DFT results

MgHgSi2As4 (I-4, no. 82), hole-type charge carriers by HSE06 + SOC => peak relaxation-time-normalized power factor at 300 K with S at least 100 μV K⁻¹ in absolute value 16 ×10¹⁰ W/(m K² s)
BeGeAsP (Cc, no. 9), hole-type charge carriers by HSE06 + SOC => peak relaxation-time-normalized power factor at 300 K with S at least 100 μV K⁻¹ in absolute value 7.3 ×10¹⁰ W/(m K² s), peak relaxation-time-normalized power factor at 600 K with S at least 100 μV K⁻¹ in absolute value 31 ×10¹⁰ W/(m K² s)
AgHgSBr (Pmma), electrons by HSE06 + SOC => peak thermoelectric power factor per relaxation time at 300 K 2.4 ×10¹⁰ W/(m K² s), peak thermoelectric power factor per relaxation time at 600 K 6.5 ×10¹⁰ W/(m K² s), peak thermoelectric power factor per relaxation time at 900 K 12 ×10¹⁰ W/(m K² s)
C12H8FeN10 (C2/m, no. 12), hole-type charge carriers by r²SCAN + SOC => peak thermoelectric power factor per relaxation time at 300 K 15 ×10¹⁰ W/(m K² s), peak thermoelectric power factor per relaxation time at 600 K 21 ×10¹⁰ W/(m K² s), peak thermoelectric power factor per relaxation time at 900 K 21 ×10¹⁰ W/(m K² s)
ordered inverse spinel Zn2TiO4, hole-type charge carriers by r²SCAN + SOC => peak thermoelectric power factor per relaxation time at 300 K 25 ×10¹⁰ W/(m K² s), peak thermoelectric power factor per relaxation time at 600 K 37 ×10¹⁰ W/(m K² s), peak thermoelectric power factor per relaxation time at 900 K 36 ×10¹⁰ W/(m K² s)
perovskite SrHfS3, n-type conduction by r²SCAN + SOC => peak thermoelectric power factor per relaxation time at 300 K 20 ×10¹⁰ W/(m K² s), peak thermoelectric power factor per relaxation time at 600 K 46 ×10¹⁰ W/(m K² s), peak thermoelectric power factor per relaxation time at 900 K 71 ×10¹⁰ W/(m K² s)
AgMg2AlS4 (I-42m, no. 121), n-type conduction by HSE06 + SOC => peak thermoelectric power factor per relaxation time at 300 K 2.1 ×10¹⁰ W/(m K² s), peak thermoelectric power factor per relaxation time at 600 K 5.7 ×10¹⁰ W/(m K² s), peak thermoelectric power factor per relaxation time at 900 K 12 ×10¹⁰ W/(m K² s)
TcP3 (Pnma), electrons by HSE06 + SOC => peak relaxation-time-normalized power factor at 300 K with S at least 100 μV K⁻¹ in absolute value 9.0 ×10¹⁰ W/(m K² s)
ilmenite-type TlSbO3, hole-type charge carriers by r²SCAN + SOC => peak thermoelectric power factor per relaxation time at 300 K 6.3 ×10¹⁰ W/(m K² s), peak thermoelectric power factor per relaxation time at 600 K 21 ×10¹⁰ W/(m K² s), peak thermoelectric power factor per relaxation time at 900 K 37 ×10¹⁰ W/(m K² s)
Li2CaSiO4 (I-42m, no. 121), n-type conduction by r²SCAN + SOC => peak relaxation-time-normalized power factor at 900 K with S at least 100 μV K⁻¹ in absolute value 14 ×10¹⁰ W/(m K² s)
Ca3SiO (Imma, no. 74), hole-type charge carriers by HSE06 + SOC => peak thermoelectric power factor per relaxation time at 300 K 9.1 ×10¹⁰ W/(m K² s), peak thermoelectric power factor per relaxation time at 600 K 26 ×10¹⁰ W/(m K² s), peak thermoelectric power factor per relaxation time at 900 K 45 ×10¹⁰ W/(m K² s)
Ag2MgGeS4 (I-4, no. 82), n-type conduction by r²SCAN + SOC => peak relaxation-time-normalized power factor at 300 K with S at least 100 μV K⁻¹ in absolute value 1.9 ×10¹⁰ W/(m K² s), peak relaxation-time-normalized power factor at 600 K with S at least 100 μV K⁻¹ in absolute value 5.1 ×10¹⁰ W/(m K² s), peak relaxation-time-normalized power factor at 900 K with S at least 100 μV K⁻¹ in absolute value 13 ×10¹⁰ W/(m K² s)